Calculations on Sr2SnNbO6 [P4/mmm] with r2SCAN+rVV10 yield a volume of 13.3 Å3/atom.

With LDA, we obtain for HfSnSe4 [P2/m] a volume of 24.3 Å3/atom.

Calculations on WC-type CrC (-3% biaxial strain in the (0001) plane) with MACE-MPA-0 (machine-learned potential) yield a volume of 7.8 Å3/atom.

With r2SCAN, we obtain for wolframite-type ScNbO4 (-1% biaxial strain in the (001) plane) a volume of 11.5 Å3/atom.